First-principles data

Within r2SCAN on HSE06 geometries, a complex of aluminum-site magnesium and aluminum-site calcium in w-AlN (charge +1, spin 3/2, about Cs symmetry, nucleus: Ca with 5 N at 2.20 to 2.75 Å, part of the defect, 2.2 Å from the atom with the most spin) (remark: a state with opposed spins is lower; the ground state is unsure; the isotropic part lacks core polarization) is found to have a ⁴³Ca Fermi contact coupling of -17.4 MHz and an anisotropic ⁴³Ca hyperfine constant b (A∥ = a + 2b) of 2.44 MHz.
Within DD-PBE0 on HSE06 geometries, a complex of zirconium-site calcium and oxygen-site carbon in monoclinic ZrO2 (P21/c) (charge -1, spin 1/2, on the O site with 3 Zr at a mean 2.09 Å, about C1 symmetry, nucleus: Ca with 6 O at 2.21 to 2.42 Å, part of the defect, 2.99 Å from the atom with the most spin) (remark: the isotropic part lacks core polarization) is found to have a ⁴³Ca Fermi contact coupling of 0.62 MHz and an anisotropic ⁴³Ca hyperfine constant b (A∥ = a + 2b) of -0.07 MHz.